DFT results

am-InGaZnO4, Ga atom (bonded to 4 O and 1 H; to 4 O without the defect; 1.87 Å from the defect) at interstitial H (charge -1; as H on metal; nearest metals Ga at 1.9 Å, In at 1.9 Å, Ga at 3.2 Å, Ga at 3.2 Å and Ga at 3.4 Å) by r²SCAN (remark: not checked against measurements; a learned potential made the glass; usually not the lowest form at this charge; includes a lasting rearrangement of the glass; without the cell's charged background, about 0.2 eV higher per unit of positive charge; with the core hole its sign may differ) → initial-state contribution to the Ga 1s binding energy shift from the average over Ga atoms in the defect-free film -0.09 eV, Ga 1s BE shift (initial state only, same atom, defective minus pristine) -0.07 eV